Calculated properties

We ran r2SCAN molecular dynamics on the recoil ejection of H from the surface of β-Si3N4(0001) slab with 6.0 F atoms and 6.0 NH groups per nm² (kick 50° from the outward normal at a random open azimuth to the H atom, which has 1 H-N bond to the surface and lies 0.45 Å below the highest atom, 1.50 nm² cell at 0 K) (remark: not checked against measurements; from the kinematics of one elastic head-on hit from behind, so not a sputtering threshold) and found that its minimum He ion energy to give the threshold recoil is 11.8 eV, its minimum Ne ion energy to give the threshold recoil is 41.7 eV, its minimum Ar ion energy to give the threshold recoil is 78.7 eV, its minimum Kr ion energy to give the threshold recoil is 161 eV, its minimum Xe ion energy to give the threshold recoil is 250 eV and its minimum electron energy to give the threshold recoil is 3.46 keV.
We ran r2SCAN molecular dynamics on the recoil ejection of Ru from the surface of clean Ru(0001) + 4.0 O/nm² (kick along the outward normal to the Ru atom, which has 9 Ru-Ru and 1 Ru-O bonds to the surface and lies 1.13 Å below the highest atom, 0.76 nm² cell at 0 K) (remark: this method missed its lab check on differences between elements' cohesive energies; it probably has to squeeze past another atom; from the kinematics of one elastic head-on hit from behind, so not a sputtering threshold) and found that its minimum He ion energy to give the threshold recoil is 63.9 eV, its minimum Ne ion energy to give the threshold recoil is 16.9 eV, its minimum Ar ion energy to give the threshold recoil is 11.5 eV, its minimum Kr ion energy to give the threshold recoil is 9.44 eV, its minimum Xe ion energy to give the threshold recoil is 9.52 eV and its minimum electron energy to give the threshold recoil is 327 keV.
When the recoil ejection of H from the surface of rearranged form of amorphous HfO2 with F, then modified (added HF: 5.0 per nm²) (kick along the outward normal to the H atom, which has 1 H-F bond to the surface and lies 2.36 Å below the highest atom, 1.19 nm² cell at 0 K) is calculated with r2SCAN molecular dynamics (remark: not checked against measurements; a learned potential made the glass; from the kinematics of one elastic head-on hit from behind, so not a sputtering threshold), the minimum He ion energy to give the threshold recoil is 9.85 eV, the minimum Ne ion energy to give the threshold recoil is 34.9 eV, the minimum Ar ion energy to give the threshold recoil is 65.9 eV, the minimum Kr ion energy to give the threshold recoil is 135 eV, the minimum Xe ion energy to give the threshold recoil is 209 eV and the minimum electron energy to give the threshold recoil is 2.90 keV.
We ran r2SCAN molecular dynamics on the recoil ejection of Cu from the surface of initially bare Cu(111), then modified (added F: 4.6 per nm²) (kick along the outward normal to the Cu atom, which has 9 Cu-Cu and 1 Cu-F bonds to the surface and lies 1.45 Å below the highest atom, 0.66 nm² cell at 0 K) (remark: this method missed its lab check on differences between elements' cohesive energies; may be off, as the trajectory didn't conserve energy well; it probably has to squeeze past another atom; from the kinematics of one elastic head-on hit from behind, so not a sputtering threshold) and found that its minimum He ion energy to give the threshold recoil is 24.6 eV, its minimum Ne ion energy to give the threshold recoil is 7.51 eV, its minimum Ar ion energy to give the threshold recoil is 5.80 eV, its minimum Kr ion energy to give the threshold recoil is 5.60 eV, its minimum Xe ion energy to give the threshold recoil is 6.25 eV and its minimum electron energy to give the threshold recoil is 140 keV.
When the recoil ejection of F from the surface of F-bearing amorphous Al2O3, rearranged (kick along the outward normal to the F atom, which has 1 F-Al bond to the surface and is outermost, 1.11 nm² cell at 0 K) is calculated with r2SCAN molecular dynamics (remark: not checked against measurements; a learned potential made the glass; from the kinematics of one elastic head-on hit from behind, so not a sputtering threshold), the minimum He ion energy to give the threshold recoil is 14.5 eV, the minimum Ne ion energy to give the threshold recoil is 8.36 eV, the minimum Ar ion energy to give the threshold recoil is 9.56 eV, the minimum Kr ion energy to give the threshold recoil is 13.9 eV, the minimum Xe ion energy to give the threshold recoil is 18.9 eV and the minimum electron energy to give the threshold recoil is 67.8 keV.